Computed values

With HSE06, we obtain for a C vacancy near the interface of SiO2 on the (0001) and (000-1) faces of 4H-SiC (3.1 Å into the 4H-SiC from interface 2, the C face, (000-1), of 4H-SiC against SiO2, at a site bonded to 4 Si) (remark: one site in one model; shallow levels aren't counted; the carrier is trapped on other atoms nearby) a trap charge state in equilibrium with E_F at E_v of 4H-SiC of 2 e and an equilibrium charge state at E_F = E_C in 4H-SiC of -2 e.